DFT results

Compound  Space group  System  Theory  avg. 1NN radial relaxation around the defect (+ outward, − inward) [angstrom]  max. displacement of host atoms [angstrom]
delta-Pd2Al3  P-3m1  neutral Pd vacancy, 30-atom cell  r²SCAN  -0.030  0.081
rhombohedral lanthanum aluminum oxide  R3̄c, No. 167  V_La⁰, supercell size: 40 atoms  GGA-PBE  0.090  0.253
ZrNbC₂  R3̄m, No. 166  V_Nb⁰, supercell size: 28 atoms  r²SCAN  0.115  0.127
BaCu2Se2  I4/mmm  neutral Cu-on-Se antisite, 25-atom cell  GGA-PBEsol  -0.282  0.402
CuAu-I-type GaSb₀.₅As₀.₅  -  V_Sb⁰, supercell size: 32 atoms  GGA-PBE  -0.496  0.688
ordered Ge₀.₈₇₅Si₀.₁₂₅  Amm2, No. 38  V_Ge⁰ (site 2 of 5), supercell size: 32 atoms  GGA-PBEsol  -0.394  0.477
ordered In₀.₂₅Ga₀.₇₅P  R3m, No. 160  V_In⁰, supercell size: 32 atoms  GGA-PBEsol  -0.325  0.411
ordered InP₀.₅As₀.₅  P4̄m2, No. 115  V_As⁰, supercell size: 32 atoms  r²SCAN  -0.305  0.419
BeCo2O3  Imm2  neutral Be vacancy, 30-atom cell  GGA-PBE  0.325  0.361
SnSiGe2  P1  neutral Si vacancy (site 3 of 3), 24-atom cell  DFT-LDA  -0.537  2.028
Zn₃InGaO₆  R3m, No. 160  V_O⁰ (site 5 of 6), supercell size: 33 atoms  GGA-PBEsol  -0.113  0.277
Be3Ti  C2/m  neutral Be vacancy (site 2 of 3), 36-atom cell  GGA-PBEsol  -0.022  0.140